First-principles data

compound & system & functional & isotropic ¹⁷O hyperfine coupling a [MHz] & axial ¹⁷O hyperfine coupling b (A∥ = a + 2b) [MHz] & quadrupole coupling eQVzz/h of ¹⁷O [MHz] & net spin on the atom (in its Voronoi cell) [electrons] \\
\hline
low quartz (SiO2) & complex formed by a copper interstitial defect and oxygen-site nitrogen, charge +2, spin 1, about C1 symmetry, nucleus: O with 2 Si at 1.66 to 1.67 Å and 1 Cu at 2.21 Å, 3.33 Å from the atom with the most spin & DD-PBE0 on HSE06 geometries & -14.3 & -3.78 & 4.70 & 0.035 \\